r²SCAN+rVV10 predicts that monolayer Al$_2$Se$_3$ in the α-In$_2$Se$_3$ structure (coherent P → −P switching at fixed lattice parameters, from the state with the 4-fold metal below and 6-fold above, s the all-atom path length) (remark: not checked against measurements) has an energy with respect to the initial configuration at s = 2.14 Å of 144.0 meV per 5-atom cell and an energy with respect to the initial configuration at s = 2.36 Å of 144.9 meV per 5-atom cell.